Crystal; Space group; Theory; Result
AuCaO6Pt2; Cmmm; DFT-r2SCAN; "unscreened Drude plasma energy 2.39 eV; minimum unscreened plasma energy over polarizations 1.20 eV; lowest plasmon energy 1.09 eV; width Δ(ħω) of the transparency band above the plasmon 0.38 eV; solar absorptance αs (opaque) 72 %; daylight transmission at 10 nm thickness 65 %"
Sc2IrCuGa4; Amm2; DFT-r2SCAN; "unscreened Drude plasma energy 3.81 eV; minimum unscreened plasma energy over polarizations 2.90 eV; lowest plasmon energy 14.92 eV; solar absorptance αs (opaque) 45 %; daylight transmission at 10 nm thickness 24 %; hyperbolic spectral bandwidth Δ(ħω) 0.00 eV"
HfTa4Mo5; P4/mmm; DFT-r2SCAN; "unscreened Drude plasma energy 6.90 eV; minimum unscreened plasma energy over polarizations 5.84 eV; lowest plasmon energy 14.77 eV; Q_LSP (−ε′/ε″) at 633 nm 0.20; solar absorptance αs (opaque) 33 %; daylight transmission at 10 nm thickness 28 %"
AgCLa2; Cmcm; DFT-r2SCAN; "unscreened Drude plasma energy 3.11 eV; minimum unscreened plasma energy over polarizations 1.86 eV; lowest plasmon energy 11.30 eV; solar absorptance αs (opaque) 50 %; daylight transmission at 10 nm thickness 25 %; hyperbolic spectral bandwidth Δ(ħω) 0.00 eV"